Computed values

Compound & Space group & System & Functional & Remark & Principal component of A(¹⁷⁷Hf) with the smallest absolute value [MHz] & Intermediate-magnitude principal value of the ¹⁷⁷Hf hyperfine tensor [MHz] & ¹⁷⁷Hf A-tensor eigenvalue of largest magnitude [MHz] \\
\hline
monoclinic HfO2 & P21/c & pair made of N at the O position and interstitial Li (N_O–Li_i), charge -1, spin 1/2, on the O site with 4 Hf at a mean 2.20 Å, about C1 symmetry, nucleus: Hf with 7 O at 2.05 to 2.24 Å, 3.41 Å from the atom with the most spin & HSE06 & hardly checked against measurements for such a metal; this charge is never the stable one; the orbital term is left out, and may be large; the isotropic part lacks core polarization & 21.6 & 24.4 & 24.7 \\